SrSeO3 in P21/m, (100) surface, 16.9 Å film | HSE06 hybrid DFT (remark: doubtful: it includes the strain energy of another functional's geometry) | surface energy: 0.6 J/m2
KTl in P63/mmc, (11-20) surface, 10.7 Å film | HSE06 hybrid DFT (remark: doubtful: it includes the strain energy of another functional's geometry) | surface energy: 0.2 J/m2